According to DFT (PBEsol), a Pd$_{Mg}^{×}$ center in Mg$_{3}$Y$_{3}$PdGa$_{2}$ (P31m) (27-atom supercell) has a density of electronic states g(E) within roughly 0.4 eV on either side of the Fermi level of 0.797 states/eV per atom.

At the optB88-vdW level, NbTi$_{2}$Se$_{6}$ (C2/m) shows a density of electronic states g(E) within roughly 0.4 eV on either side of the Fermi level of 0.482 states/eV per atom.

At the hybrid DFT (HSE06) level, a Ge$_{C}^{×}$ center in Ge$_{3}$Si$_{2}$C (P3m1) (supercell size: 54 atoms, reference: pure elements) (remark: doubtful: it includes the strain energy of another functional's geometry) shows an E$_{f}$ of -2.4 eV.

At the optB86b-vdW level, the (10$\bar{1}$0) facet of Hf$_{6}$ZnSn$_{2}$ (P$\bar{6}$2m) (d$_{slab}$ = 19.8 Å) shows a density of electronic states g(E) within roughly 0.2 eV on either side of the Fermi level of 0.977 states/eV per atom.